Calculated properties

Al3InSTe5 (Cm)
functional: r²SCAN
directionally averaged hole effective mass (harmonic mean): 0.503 m₀

CsNa2SbSe4 (I-42m)
functional: mBEEF
directionally averaged hole effective mass (harmonic mean): 3.525 m₀

CdPb3Se2Te2 (R-3m), (11-20) plane strained biaxially by +1.5%, remaining dimensions unchanged
functional: PBEsol
directionally averaged hole effective mass (harmonic mean): 0.395 m₀
energy difference ΔE with respect to the unstrained lattice: 4.263 meV per atom
direction-averaged in-plane stress σip (positive for tension): 1.579 GPa

GeO6SiSn (P1), +1.6% (010) biaxial strain
functional: PBEsol
remark: doubtful
directionally averaged hole effective mass (harmonic mean): 4.596 m₀